Simulation summary

| Formula | Space group | Method | Result | expt. |
|---|---|---|---|---|
| BaNb2O6 | Pbam | r²SCAN | density 5.57 g/cm³; energy above competing phases -51 meV/atom; cohesive energy 6.67 eV/atom | BaNb2O6 (orthorhombic): density = 5.44 g/cm³ (298 K) |
| sodium tantalum tin carbide NaTa7Sn2C6 | R3m, #160 | r²SCAN | density 12.01 g/cm³; energy above competing phases 59 meV/atom; cohesive energy 7.37 eV/atom; states at Fermi level 0.37 per eV per atom | - |
| Cu2CdSnTe2S2 | Fmm2, #42 | r²SCAN+rVV10 | density 5.61 g/cm³; energy above competing phases 58 meV/atom; cohesive energy 3.37 eV/atom | - |
| Nb3C2Se2 | P63mc | r²SCAN+rVV10 | density 7.09 g/cm³; energy above competing phases 65 meV/atom; cohesive energy 6.67 eV/atom; states at Fermi level 0.50 per eV per atom | - |
| ZrSiO4 | Ia-3d | GGA-PBEsol | density 4.75 g/cm³; energy above competing phases 252 meV/atom | ZrSiO4 (zircon, I41/amd): density = 4.68 g/cm³ (theoretical density) |
| Sb8O11 | Cm, #8 | r²SCAN+rVV10 | density 5.59 g/cm³; energy above competing phases 35 meV/atom; cohesive energy 4.16 eV/atom | - |
| Sc4Te5 | I4/m | r²SCAN | density 5.44 g/cm³; energy above competing phases 46 meV/atom; cohesive energy 4.44 eV/atom; states at Fermi level 0.51 per eV per atom | - |
| scandium platinum germanide ScPt5Ge | P4/mmm, #123 | r²SCAN | density 15.93 g/cm³; energy above competing phases 133 meV/atom; cohesive energy 5.91 eV/atom; states at Fermi level 0.32 per eV per atom | - |
| Hf5BN3 | P3m1, #156 | GGA-PBEsol | density 13.26 g/cm³; energy above competing phases 70 meV/atom; states at Fermi level 0.32 per eV per atom | - |
| Sc2GeN2 | P4/nmm | r²SCAN | density 4.60 g/cm³; energy above competing phases 197 meV/atom; cohesive energy 5.85 eV/atom; states at Fermi level 0.14 per eV per atom | - |
| calcium praseodymium germanide CaPrGe3 | Cmcm, #63 | r²SCAN | density 5.53 g/cm³; energy above competing phases 74 meV/atom; states at Fermi level 0.37 per eV per atom | - |
| titanium nitride Ti29N30 | P-1, #2 | r²SCAN | density 5.31 g/cm³; energy above competing phases -2 meV/atom; cohesive energy 6.66 eV/atom; states at Fermi level 0.37 per eV per atom | - |
| Ba2Y2O5 | C2/m | r²SCAN | density 5.66 g/cm³; energy above competing phases 56 meV/atom; cohesive energy 6.29 eV/atom | - |
| strontium nitride fluoride | Pnma, #62 | r²SCAN | density 4.62 g/cm³; energy above competing phases 31 meV/atom; cohesive energy 4.36 eV/atom | - |
| Ba4Hf4O11(O2) | Immm, #71 | r²SCAN | density 8.21 g/cm³; energy above competing phases 60 meV/atom; cohesive energy 6.78 eV/atom | - |
| FeAl6 intermetallic | Cmcm, #63 | r²SCAN | density 3.53 g/cm³; energy above competing phases 5 meV/atom; cohesive energy 3.88 eV/atom; states at Fermi level 0.32 per eV per atom | density = 3.45 g/cm³ (orthorhombic) |